r²SCAN with independent particles and HSE06's gap run on K2Ga2GeAs4 [Ibam, #72], gap: HSE06, wavelength: 808, thickness: 500 finished: spread of the absorption onset energy E_onset between polarisations = 0.18 eV, α(808 nm) = 0.03 per μm, theoretical maximum solar cell efficiency for a film 500 nm thick = 12.1 %, high-frequency dielectric constant ε∞ in the independent-particle approximation = 8.35
PBEsol with independent particles and HSE06's gap run on Pb2HgF6 [P31c, #159], gap: HSE06, wavelength: 589, thickness: 500 finished: spread of the absorption onset energy E_onset between polarisations = 0.10 eV, α(589 nm) = 0.00 per μm, high-frequency dielectric constant ε∞ in the independent-particle approximation = 3.70, Abbe number = 29.3
r²SCAN with independent particles and HSE06's gap run on antifluorite Ca2Si, gap: HSE06, wavelength: 589, thickness: 500 finished: spread of the absorption onset energy E_onset between polarisations = 0.00 eV, α(589 nm) = 19.89 per μm, theoretical maximum solar cell efficiency for a film 500 nm thick = 30.1 %, high-frequency dielectric constant ε∞ in the independent-particle approximation = 9.92
r²SCAN with independent particles and HSE06's gap run on Bi2Si2O7 [P-1, #2], gap: HSE06, wavelength: 589, thickness: 500 finished: spread of the absorption onset energy E_onset between polarisations = 0.34 eV, α(589 nm) = 0.00 per μm, high-frequency dielectric constant ε∞ in the independent-particle approximation = 3.85, Abbe number = 33.1
r²SCAN+U+rVV10 with independent particles and HSE06's gap run on AgPdMoCl6 [C2/m, #12], gap: HSE06, wavelength: 589, thickness: 500 finished: spread of the absorption onset energy E_onset between polarisations = 0.03 eV, α(589 nm) = 9.82 per μm, theoretical maximum solar cell efficiency for a film 500 nm thick = 20.1 %, high-frequency dielectric constant ε∞ in the independent-particle approximation = 5.75
r²SCAN+rVV10 with independent particles and HSE06's gap run on AgBi2O2I3 [P4/nmm, #129], gap: HSE06, wavelength: 589, thickness: 500 finished: spread of the absorption onset energy E_onset between polarisations = 0.46 eV, α(589 nm) = 0.26 per μm, theoretical maximum solar cell efficiency for a film 500 nm thick = 8.9 %, high-frequency dielectric constant ε∞ in the independent-particle approximation = 6.66
r²SCAN with independent particles and G0W0's gap run on AlGe2O5(OH) [Pnma, #62], gap: G0W0, wavelength: 589, thickness: 500 finished: spread of the absorption onset energy E_onset between polarisations = 1.01 eV, α(589 nm) = 0.00 per μm, theoretical maximum solar cell efficiency for a film 500 nm thick = 0.0 %, high-frequency dielectric constant ε∞ in the independent-particle approximation = 3.19, Abbe number = 75.6
r²SCAN+rVV10 with independent particles and G0W0's gap run on MgIn2Se4 [Fd-3m, #227], gap: G0W0, wavelength: 589, thickness: 500 finished: spread of the absorption onset energy E_onset between polarisations = 0.00 eV, α(589 nm) = 0.01 per μm, theoretical maximum solar cell efficiency for a film 500 nm thick = 11.8 %, high-frequency dielectric constant ε∞ in the independent-particle approximation = 6.66